Relaxed structures from a DFT study of these cases:
- C on O's site with added F near the interface of amorphous HfO2 on amorphous InGaZnO4
- C on O's site near the interface of amorphous HfO2 on amorphous InGaZnO4

They can include metastable forms and reference structures, such as a clean host or a free molecule. Learned potentials proposed many of the starting structures, and made any amorphous part.

A periodic cell (CFGa20Hf40In20O159Zn20, net moment 1 μB), relaxed in r2SCAN:
261
Lattice="11 0 0 0 11 0 0 0 26.3517" pbc="T T T"
O 7.911 1.177 0.072
O 6.096 8.479 0.122
In 1.728 9.391 0.285
O 4.396 5.793 0.41
O 5.206 0.153 0.469
O 3.488 8.383 0.635
Ga 0.893 4.379 0.695
Zn 5.256 2.111 0.832
In 9.647 2.186 0.905
O 10.441 5.682 0.882
O 0.197 8.059 1.133
O 7.725 9.891 1.507
Zn 6.981 7.58 1.624
O 7.194 5.5 1.663
In 9.735 9.586 1.911
In 4.854 9.684 1.875
Zn 7.353 0.727 2.035
In 1.971 1.078 1.998
O 3.654 2.3 2.032
O 0.73 2.858 1.954
O 1.861 5.376 2.001
O 0.794 10.341 1.994
Ga 9.011 5.606 2.183
In 3.697 6.698 2.154
O 8.803 7.519 2.297
O 6.415 2.461 2.411
Ga 0.699 6.826 2.441
O 9.229 3.774 2.584
O 9.274 1.04 2.731
Zn 3.035 3.908 2.83
O 5.378 7.861 2.813
Zn 6.281 4.328 2.972
O 2.089 7.872 2.994
O 3.28 10.547 2.956
Zn 4.855 1.51 3.435
O 4.537 5.059 3.411
O 5.994 10.94 3.369
O 10.509 6.027 3.638
Ga 1.783 9.618 3.649
In 0.089 3.946 3.728
Zn 8.34 2.522 3.917
O 10.17 9.428 4.006
O 1.33 0.808 4.164
O 7.646 6.046 4.501
In 9.114 7.635 4.526
In 10.347 0.463 4.618
O 1.987 3.93 4.578
In 5.729 7.325 4.822
Ga 6.991 10.427 4.805
O 4.184 2.573 4.922
O 7.337 8.69 4.932
O 6.936 3.316 4.973
O 3.602 6.92 5.104
O 10.116 2.764 5.157
O 8.37 0.631 5.334
O 1.631 9.117 5.418
In 3.755 4.886 5.502
In 2.333 1.995 5.637
Ga 7.296 4.865 5.86
Zn 5.558 2.195 6.125
O 6.072 0.14 6.236
O 5.665 5.609 6.31
Ga 3.007 8.182 6.352
O 9.825 7.46 6.521
O 4.975 8.507 6.586
Zn 0.429 8.471 6.815
O 0.246 0.568 6.991
Ga 10.466 3.066 6.965
Ga 7.77 0.919 7.125
F 3.972 1.148 7.222
C 1.004 1.676 7.286
Ga 4.794 10.273 7.325
O 0.03 4.742 7.424
O 8.335 4.798 7.389
O 3.261 4.322 7.481
O 3.011 9.821 7.512
Ga 9.692 6.042 7.635
O 1.875 7.302 7.578
O 6.531 2.215 7.734
Zn 5.481 6.978 7.725
O 9.19 2.102 7.923
Zn 1.75 5.456 8.04
O 8.454 10.484 8.065
O 7.137 7.18 8.707
O 0.386 9.38 8.727
In 10.224 0.242 8.839
O 5.673 10.393 8.928
In 7.723 3.428 8.967
Zn 1.878 2.02 9.072
Ga 4.117 4.42 9.217
O 4.409 6.345 9.188
In 7.403 9.133 9.219
Ga 2.26 9.732 9.158
Zn 5.374 1.321 9.371
O 10.124 6.565 9.379
O 3.804 2.578 9.56
O 5.997 4.41 9.992
O 1.955 0.255 10.123
O 2.34 5.239 10.092
Ga 10.761 8.216 10.052
O 3.532 8.782 10.11
O 7.01 1.91 10.312
In 6.228 6.521 10.546
Ga 3.058 7 10.497
O 9.173 9.021 10.572
O 9.888 0.957 10.704
O 8.86 3.903 10.669
O 1.315 2.56 10.941
Ga 9.544 5.6 10.852
O 1.272 7.809 11.025
O 6.395 8.725 11.073
Ga 4.783 9.707 11.16
O 4.959 0.527 11.277
In 7.987 0.542 11.441
In 3.328 1.74 11.524
Zn 0.624 0.559 11.649
Ga 1.651 4.244 11.612
O 8.089 6.387 11.632
Zn 6.654 3.306 11.71
O 4.452 6.63 11.823
O 10.951 5.053 11.886
O 3.449 3.797 12.157
In 9.732 3.068 12.449
In 8.534 8.389 12.538
O 0.19 9.873 12.573
O 7.789 2.088 12.94
Ga 4.379 5.152 12.879
Ga 0.989 8.248 12.925
O 4.194 9.31 12.871
O 6.121 4.486 13.146
O 7.939 10.402 13.109
O 2.519 0.895 13.248
O 10.722 1.509 13.306
O 10.333 7.369 13.279
O 1.962 6.645 13.42
O 1.189 3.849 13.584
Zn 5.537 8.244 13.587
Zn 7.722 5.722 13.689
O 7.211 7.566 13.874
O 9.353 4.514 13.964
Zn 10.238 10.652 13.995
Hf 0.199 5.63 14.087
Zn 3.197 10.265 14.164
Hf 1.423 2.071 14.471
Hf 7.385 0.924 14.686
O 4.21 5.486 14.703
O 1.784 8.805 14.726
O 5.629 2.228 15.112
Hf 2.941 7.107 15.249
Hf 5.623 4.213 15.405
O 4.681 8.16 15.383
O 8.949 10.839 15.43
O 0.653 0.273 15.527
O 7.319 5.146 15.645
O 8.429 2.323 15.735
O 2.884 2.58 15.833
O 1.628 5.612 15.812
O 6.043 10.794 15.752
O 0.112 2.768 15.939
O 10.179 5.976 15.865
O 3.301 10.703 16.051
Hf 9.156 4.243 16.185
Hf 4.495 1.22 16.546
Hf 10.003 1.141 16.578
Hf 1.289 9.707 16.724
Hf 5.823 9.01 16.805
O 7.504 8.021 16.941
O 2.369 7.826 17.127
O 10.768 8.239 17.118
O 5.363 4.311 17.345
Hf 0.567 6.389 17.413
Hf 1.754 3.348 17.46
O 10.866 4.333 17.636
O 10.475 10.592 17.837
O 5.851 1.484 18.031
O 8.294 4.626 17.956
O 5.081 7.411 17.959
Hf 9.029 8.756 18.145
Hf 6.745 6.109 18.161
O 9.331 1.987 18.295
O 3.46 2.273 18.254
O 2.234 10.265 18.353
O 2.097 5.141 18.535
O 5.077 9.951 18.511
O 7.945 10.404 18.561
O 1.018 1.989 18.658
Hf 3.535 8.511 19.015
Hf 5.205 3.224 19.144
O 8.114 7.19 19.209
Hf 9.832 3.795 19.303
O 10.596 6.138 19.307
Hf 9.675 0.439 19.642
Hf 6.315 0.276 19.738
Hf 2.552 0.852 19.682
O 5.853 5.297 19.718
O 1.674 7.79 19.694
O 9.978 8.925 19.981
O 6.844 2.523 20.143
O 4.559 1.298 20.365
Hf 1.395 5.78 20.358
O 8.652 4.808 20.54
O 0.514 0.181 20.612
O 3.001 9.948 20.61
O 9.706 2.22 20.745
O 0.429 4.054 20.722
O 4.269 7.622 20.657
O 4.155 3.852 20.778
O 8.114 0.203 20.918
Hf 9.276 6.732 20.909
Hf 0.804 9.137 21.035
O 2.271 2.011 21.379
O 5.995 9.955 21.43
Hf 4.689 5.747 21.582
Hf 7.529 3.573 21.708
O 0.181 7.052 21.743
Hf 0.385 2.264 21.872
O 7.919 7.877 21.852
O 2.561 5.957 21.972
Hf 4.203 9.255 22.24
Hf 4.13 2.358 22.311
O 6.533 5.24 22.286
Hf 7.91 9.821 22.395
O 2.09 8.725 22.6
O 10.077 9.584 22.574
O 4.052 0.264 22.828
O 6.172 2.454 22.855
O 8.983 5.711 22.852
O 5.112 7.425 23.065
O 8.745 2.934 23.201
O 4.163 4.325 23.194
Hf 1.56 6.995 23.437
O 0.626 0.853 23.461
O 0.438 3.432 23.51
Hf 7.267 6.777 23.546
O 8.531 0.169 24.021
O 7.235 8.823 24.109
O 3.268 2.14 24.292
Hf 9.724 4.465 24.297
Hf 10.42 10.445 24.372
Hf 7.345 2.062 24.547
O 4.001 9.311 24.466
O 6.138 0.385 24.586
O 0.122 6.066 24.588
O 2.997 6.402 24.682
Hf 4.138 0.272 24.859
O 5.91 5.912 24.872
O 0.648 8.68 24.899
Hf 1.233 2.094 25.005
Hf 4.014 4.442 25.152
O 8.506 6.438 25.254
Hf 4.623 7.503 25.306
O 8.248 3.706 25.524
O 5.611 3.17 25.646
Hf 10.18 7.335 25.845
Hf 7.304 10.085 25.786
O 10.833 0.82 25.942
O 10.755 3.389 25.901
O 9.316 9.292 25.863
O 2.272 3.764 25.969
O 2.409 0.415 26.135
Zn 6.89 4.914 26.212

A periodic cell (CFGa20Hf40In20O159Zn20, net moment 1 μB), relaxed in r2SCAN:
261
Lattice="11 0 0 0 11 0 0 0 26.3517" pbc="T T T"
O 7.88 1.076 0.063
O 6.067 8.408 0.106
In 1.742 9.316 0.193
O 4.405 5.703 0.422
O 5.202 0.078 0.451
O 3.448 8.262 0.644
Ga 0.884 4.338 0.694
Zn 5.29 2.023 0.931
In 9.56 2.173 0.89
O 10.409 5.626 0.899
O 0.207 7.986 1.099
O 7.675 9.791 1.509
Zn 7.001 7.522 1.593
O 7.198 5.445 1.678
In 4.845 9.554 1.798
O 0.756 10.299 1.805
In 1.895 1.049 1.886
O 1.867 5.36 1.948
In 9.721 9.568 1.858
O 0.743 2.841 1.964
Zn 7.313 0.603 2.082
O 3.666 2.184 2.084
Ga 9.007 5.532 2.24
In 3.653 6.598 2.18
O 8.801 7.477 2.326
O 6.559 2.384 2.41
Ga 0.652 6.749 2.418
O 9.227 3.682 2.597
O 9.27 0.894 2.68
Zn 2.996 3.789 2.846
O 5.369 7.742 2.772
O 3.215 10.459 2.808
Zn 6.213 4.21 2.863
O 1.993 7.807 3.074
O 5.908 10.8 3.372
Zn 4.394 1.008 3.523
O 4.543 4.896 3.459
Ga 1.599 9.586 3.493
O 10.48 5.947 3.64
In 0.117 3.857 3.782
Zn 8.211 2.481 3.874
O 10.37 9.329 3.937
O 1.219 0.624 4.03
O 2.029 4.024 4.509
O 7.701 5.986 4.526
In 9.149 7.627 4.526
In 10.22 0.422 4.638
In 5.795 7.168 4.736
O 3.671 6.823 4.946
Ga 6.861 10.361 4.855
O 6.809 3.252 5.042
O 7.292 8.628 4.984
O 3.858 1.672 5.225
O 10.046 2.748 5.165
O 8.197 0.632 5.279
O 2.063 9.37 5.364
In 3.648 4.811 5.539
In 2.251 0.435 5.868
Ga 7.273 4.807 5.871
Zn 5.452 2.155 6.033
Ga 2.998 7.984 6.148
O 5.648 5.598 6.301
O 5.988 0.045 6.351
O 9.819 7.724 6.532
O 0.142 10.927 6.547
F 1.892 2.384 6.747
O 4.753 8.445 6.74
Zn 0.385 8.892 6.831
Ga 10.353 3.287 6.935
Ga 7.671 0.957 7.124
O 10.936 5.041 7.245
O 8.322 4.896 7.395
O 1.798 7.516 7.434
Ga 4.892 10.106 7.512
O 3.256 4.642 7.574
Ga 9.604 6.288 7.628
O 6.357 2.233 7.729
Zn 5.56 6.924 7.737
O 3.152 10.718 7.693
O 9.038 2.204 7.772
C 0.903 2.43 7.785
Zn 1.634 5.643 8.016
O 8.49 10.606 8.093
In 10.383 0.515 8.461
O 7.245 7.246 8.663
In 7.7 3.495 8.944
O 0.561 9.609 8.869
O 5.765 10.415 9.07
Ga 4.096 4.551 9.292
O 4.511 6.456 9.283
In 7.574 9.182 9.261
Ga 2.358 10.033 9.259
Zn 1.883 2.225 9.407
O 10.225 6.748 9.365
Zn 5.438 1.421 9.456
O 3.853 2.698 9.62
O 6.055 4.479 10.041
O 3.625 8.919 9.983
O 2.385 5.39 10.148
Ga 10.88 8.4 10.112
O 7.14 1.965 10.291
O 2.179 0.447 10.385
O 10.091 0.992 10.455
Ga 3.138 7.154 10.542
O 9.022 3.985 10.555
In 6.322 6.587 10.563
O 9.249 9.094 10.637
Ga 9.629 5.705 10.789
O 1.383 7.924 11.083
O 6.471 8.748 11.074
Ga 4.911 9.837 11.093
O 1.319 2.721 11.188
O 5.068 0.664 11.32
In 8.286 0.648 11.361
Zn 0.637 0.604 11.629
O 8.175 6.442 11.626
In 3.428 1.841 11.673
Zn 6.744 3.333 11.726
Ga 1.718 4.434 11.724
O 10.99 5.211 11.921
O 4.531 6.76 11.892
O 3.503 3.923 12.206
In 9.879 3.216 12.415
In 8.56 8.449 12.569
O 0.244 9.935 12.576
O 4.221 9.415 12.773
O 7.924 2.17 12.886
Ga 4.475 5.25 12.906
Ga 1.046 8.319 12.974
O 8.023 10.502 13.027
O 6.193 4.538 13.157
O 10.739 1.548 13.257
O 2.647 0.994 13.388
O 1.999 6.678 13.443
O 10.371 7.485 13.368
Zn 5.501 8.241 13.473
O 1.167 3.938 13.649
Zn 7.77 5.784 13.722
O 7.198 7.611 13.851
O 9.383 4.583 13.986
Zn 10.259 10.697 13.984
Hf 0.196 5.727 14.147
Zn 3.291 10.294 14.176
Hf 1.406 2.123 14.478
Hf 7.408 0.965 14.617
O 4.26 5.521 14.736
O 1.84 8.849 14.734
O 5.64 2.254 15.05
Hf 2.978 7.129 15.268
O 4.694 8.223 15.308
Hf 5.67 4.231 15.399
O 8.944 10.862 15.397
O 0.656 0.302 15.528
O 8.415 2.347 15.721
O 7.341 5.2 15.69
O 6.075 10.829 15.713
O 1.63 5.667 15.833
O 2.863 2.61 15.857
O 10.175 6.013 15.925
O 0.08 2.777 15.955
O 3.347 10.715 16.078
Hf 9.185 4.251 16.202
Hf 4.511 1.261 16.515
Hf 9.983 1.142 16.575
Hf 1.305 9.733 16.719
Hf 5.831 9.037 16.761
O 7.514 8.057 16.916
O 2.401 7.855 17.135
O 10.8 8.26 17.126
O 5.37 4.262 17.328
Hf 1.757 3.344 17.489
Hf 0.594 6.413 17.452
O 10.884 4.341 17.652
O 10.474 10.6 17.831
O 5.087 7.396 17.892
O 5.843 1.46 18.023
O 8.305 4.605 17.968
Hf 6.749 6.102 18.132
Hf 9.036 8.756 18.131
O 9.33 1.986 18.298
O 3.463 2.267 18.265
O 2.239 10.26 18.358
O 5.104 9.911 18.517
O 2.114 5.14 18.552
O 7.96 10.407 18.558
O 1.02 1.982 18.681
Hf 3.547 8.492 18.999
Hf 5.213 3.207 19.141
O 8.117 7.177 19.182
Hf 9.829 3.789 19.307
O 10.59 6.119 19.321
Hf 9.665 0.43 19.641
Hf 6.309 0.245 19.737
Hf 2.559 0.838 19.68
O 5.846 5.282 19.684
O 1.665 7.765 19.677
O 9.978 8.903 19.974
O 6.845 2.494 20.141
O 4.561 1.268 20.366
Hf 1.393 5.761 20.373
O 8.643 4.788 20.549
O 0.504 0.163 20.612
O 4.269 7.586 20.64
O 2.998 9.917 20.607
O 0.433 4.031 20.723
O 9.683 2.211 20.76
O 4.163 3.826 20.777
O 8.106 0.174 20.92
Hf 9.267 6.71 20.904
Hf 0.799 9.115 21.027
O 2.274 1.989 21.381
O 5.984 9.92 21.429
Hf 4.688 5.714 21.573
Hf 7.535 3.528 21.711
O 0.175 7.024 21.747
O 7.894 7.836 21.841
Hf 0.382 2.233 21.86
O 2.562 5.928 21.98
Hf 4.186 9.217 22.238
Hf 4.13 2.329 22.308
O 6.529 5.2 22.27
Hf 7.895 9.782 22.388
O 2.087 8.684 22.592
O 10.063 9.549 22.561
O 4.034 0.217 22.825
O 6.166 2.413 22.855
O 8.979 5.681 22.864
O 5.095 7.382 23.072
O 8.714 2.908 23.238
O 4.165 4.286 23.197
O 0.614 0.813 23.439
Hf 1.543 6.957 23.442
O 0.412 3.395 23.504
Hf 7.259 6.728 23.542
O 8.516 0.126 24.008
O 7.249 8.765 24.109
O 3.27 2.116 24.281
Hf 9.702 4.422 24.323
Hf 10.399 10.42 24.357
O 3.969 9.26 24.495
O 6.127 0.316 24.556
Hf 7.315 2.006 24.565
O 0.109 6.017 24.597
O 2.968 6.337 24.694
Hf 4.13 0.238 24.848
O 5.903 5.841 24.864
O 0.619 8.626 24.858
Hf 1.208 2.064 24.985
Hf 4.016 4.348 25.162
O 8.487 6.354 25.269
Hf 4.598 7.418 25.297
O 8.251 3.617 25.592
O 5.596 3.068 25.684
Hf 10.161 7.282 25.845
Hf 7.28 10.034 25.779
O 10.795 0.818 25.909
O 10.75 3.357 25.905
O 9.308 9.254 25.874
O 2.269 3.687 25.984
O 2.384 0.378 26.085
Zn 6.897 4.874 26.216

A periodic cell (CFGa20Hf40In20O159Zn20, charge +3), relaxed in r2SCAN:
261
Lattice="11 0 0 0 11 0 0 0 26.3517" pbc="T T T"
O 7.799 1.089 0.055
O 5.925 8.447 0.166
In 1.628 9.387 0.256
O 5.093 0.092 0.429
O 4.173 5.372 0.733
O 3.327 8.277 0.684
Ga 0.755 4.378 0.751
In 9.456 2.212 0.851
O 10.32 5.708 0.882
Zn 5.243 1.99 0.958
O 0.079 8.056 1.163
O 7.596 9.828 1.517
O 7.053 5.529 1.747
Zn 6.838 7.59 1.663
In 4.72 9.649 1.848
Zn 3.372 3.998 1.877
In 9.63 9.617 1.9
O 0.697 10.354 1.929
Zn 7.239 0.681 2.02
In 1.846 1.093 1.985
O 0.634 2.825 1.994
O 3.64 2.156 2.2
O 6.6 2.583 2.237
O 1.641 5.327 2.17
Ga 8.891 5.623 2.168
In 3.466 6.706 2.275
O 8.64 7.547 2.392
O 9.169 3.777 2.471
Ga 0.487 6.833 2.511
O 9.148 0.956 2.723
Zn 6.052 4.284 2.948
O 5.176 7.816 2.866
O 3.147 10.492 3.017
O 5.811 0.043 3.224
O 1.862 7.846 3.195
O 4.295 4.871 3.485
Zn 8.117 2.602 3.698
In 10.987 3.93 3.666
O 10.25 6.011 3.656
Ga 1.506 9.644 3.654
Zn 4.2 1.084 3.815
O 10.264 9.393 4.019
O 1.19 0.692 4.188
In 8.917 7.719 4.55
In 10.084 0.502 4.655
O 7.393 6.141 4.833
In 5.584 7.276 4.848
Ga 6.649 10.505 4.754
O 6.724 3.288 4.909
O 7.078 8.777 4.918
O 9.84 2.715 4.995
O 3.527 6.675 5.203
O 1.27 4.472 5.255
In 3.481 4.549 5.442
O 8.048 0.494 5.489
O 3.608 2.32 5.45
O 1.85 9.318 5.569
O 5.19 0.169 5.739
Zn 5.483 2.182 6.044
Ga 7.101 4.73 5.966
In 2.083 0.614 6.1
Ga 2.902 7.968 6.306
O 0.001 0.106 6.575
C 0.762 4.577 6.571
O 5.411 5.153 6.609
O 9.547 7.914 6.578
Ga 10.141 3.344 6.717
O 4.812 8.322 6.743
Zn 0.041 9.141 6.668
O 0.207 5.814 6.865
O 8.591 4.699 7.217
Ga 4.87 10.114 7.216
Ga 7.889 0.777 7.321
O 1.959 4.488 7.358
O 6.647 2.189 7.627
Ga 9.327 6.448 7.646
O 3.172 10.652 7.692
F 1.321 1.847 7.784
Zn 5.553 6.736 7.753
O 9.363 2.14 7.866
O 2.295 7.819 8.015
O 6.322 10.547 8.207
O 8.858 10.636 8.364
Zn 1.372 6.202 8.493
O 7.506 7.048 8.484
In 10.727 0.566 8.735
O 0.407 9.441 8.683
Zn 2.234 3.243 8.802
In 7.932 3.324 9.021
In 7.736 9.081 9.013
Ga 2.31 9.613 9.045
Zn 5.604 1.341 9.166
O 4.116 2.816 9.17
O 10.365 6.644 9.31
O 4.724 6.215 9.398
Ga 4.64 4.401 9.913
O 3.727 8.838 10.002
O 1.739 0.098 10.136
O 2.299 5.597 10.132
Ga 10.862 8.386 10.102
O 6.492 4.446 10.228
O 7.144 1.821 10.344
O 9.291 3.896 10.459
O 1.599 2.856 10.587
In 6.562 6.638 10.644
Ga 3.304 7.119 10.55
O 4.799 0.451 10.656
O 10.074 1.093 10.682
O 6.502 8.795 10.691
O 9.241 9.035 10.658
Ga 9.819 5.608 10.81
In 3.102 1.478 11.067
O 1.394 8.048 11.086
Ga 4.938 9.702 11.118
In 8.26 0.408 11.382
Ga 1.895 4.393 11.58
O 8.401 6.42 11.604
Zn 0.548 0.229 11.674
O 3.866 4.093 11.656
Zn 6.838 3.168 11.863
O 0.148 5.022 11.917
O 4.709 6.835 11.904
In 9.951 2.985 12.302
In 8.923 8.458 12.734
O 10.96 9.699 12.723
O 8.066 2.026 12.902
Ga 4.591 5.281 12.874
O 4.61 9.558 12.88
Ga 1.11 8.196 12.998
O 2.784 0.887 13.071
O 7.978 10.388 13.129
O 0.081 1.507 13.193
O 6.263 4.48 13.158
O 1.694 3.849 13.424
O 2.145 6.604 13.419
O 10.548 7.221 13.389
Zn 7.933 5.671 13.617
Zn 5.79 8.338 13.645
O 7.415 7.522 13.75
O 9.554 4.428 13.896
Hf 0.39 5.484 14.1
Zn 3.403 10.286 14.162
Zn 10.559 10.794 14.189
Hf 1.771 2.082 14.369
Hf 7.642 0.9 14.729
O 4.301 5.452 14.674
O 1.958 8.828 14.657
O 5.9 2.221 15.111
Hf 3.059 7.074 15.263
O 4.79 8.138 15.326
Hf 5.713 4.188 15.403
O 7.404 5.147 15.548
O 9.221 10.933 15.515
O 0.935 0.301 15.558
O 8.721 2.357 15.751
O 3.2 2.632 15.752
O 0.455 2.847 15.755
O 1.764 5.517 15.846
O 10.311 5.949 15.822
O 6.289 10.796 15.799
O 3.596 10.669 16.04
Hf 9.175 4.306 16.152
Hf 4.689 1.238 16.518
Hf 10.332 1.298 16.702
Hf 1.29 9.647 16.749
Hf 5.822 9.053 16.823
O 7.491 8.036 16.946
O 2.379 7.802 17.093
O 10.789 8.205 17.117
Hf 1.881 3.393 17.331
O 5.464 4.335 17.347
Hf 0.597 6.345 17.41
O 10.873 4.234 17.607
O 10.521 10.572 17.844
O 8.303 4.677 17.931
O 5.051 7.412 17.945
O 5.906 1.495 18.079
Hf 9.036 8.762 18.133
O 3.492 2.325 18.248
Hf 6.722 6.132 18.202
O 1.062 1.83 18.257
O 9.358 1.966 18.341
O 2.297 10.214 18.31
O 2.09 5.143 18.536
O 5.102 9.934 18.568
O 7.952 10.388 18.601
Hf 3.534 8.49 19.026
Hf 5.215 3.245 19.162
O 8.093 7.221 19.229
Hf 9.786 3.813 19.298
O 10.574 6.098 19.282
Hf 2.533 0.85 19.606
Hf 9.612 0.411 19.66
O 1.655 7.776 19.691
Hf 6.287 0.262 19.777
O 5.825 5.322 19.752
O 9.964 8.895 19.988
O 6.826 2.555 20.194
O 4.53 1.296 20.358
Hf 1.355 5.758 20.355
O 8.604 4.827 20.54
O 0.495 0.19 20.552
O 2.95 9.957 20.607
O 0.418 4.004 20.668
O 4.239 7.63 20.692
O 9.666 2.214 20.773
O 4.114 3.863 20.768
Hf 9.228 6.744 20.919
O 8.062 0.181 20.958
Hf 0.778 9.135 21.024
O 2.221 2.011 21.296
O 5.931 9.947 21.479
Hf 4.624 5.738 21.591
O 0.135 7.018 21.749
Hf 7.5 3.607 21.755
Hf 0.347 2.243 21.871
O 7.864 7.834 21.922
O 2.505 5.941 21.994
Hf 4.122 9.276 22.244
Hf 4.065 2.362 22.279
O 6.438 5.236 22.352
Hf 7.83 9.798 22.426
O 2.033 8.693 22.606
O 10.015 9.582 22.571
O 3.944 0.286 22.832
O 6.095 2.462 22.863
O 8.88 5.645 22.872
O 5.002 7.416 23.131
O 4.088 4.321 23.19
O 8.662 2.91 23.262
Hf 1.499 6.96 23.446
O 0.578 0.836 23.465
O 0.361 3.422 23.518
Hf 7.175 6.739 23.6
O 8.437 0.13 24.023
O 7.119 8.779 24.149
O 3.185 2.205 24.305
Hf 9.633 4.449 24.331
Hf 10.336 10.444 24.363
O 3.889 9.337 24.491
O 6.044 0.345 24.557
Hf 7.237 2.023 24.552
O 0.036 6.061 24.585
O 2.912 6.355 24.797
Hf 4.048 0.319 24.858
O 0.564 8.674 24.9
Hf 1.125 2.096 25.019
O 5.741 5.883 25.026
Hf 3.938 4.346 25.142
O 8.418 6.402 25.272
Hf 4.502 7.549 25.251
O 8.165 3.649 25.605
O 5.505 3.074 25.694
Hf 10.094 7.337 25.838
Hf 7.192 10.052 25.792
O 10.708 0.852 25.927
O 10.688 3.408 25.92
O 9.226 9.284 25.874
O 2.312 0.425 26.14
O 2.217 3.683 26.142
Zn 6.77 4.813 26.309
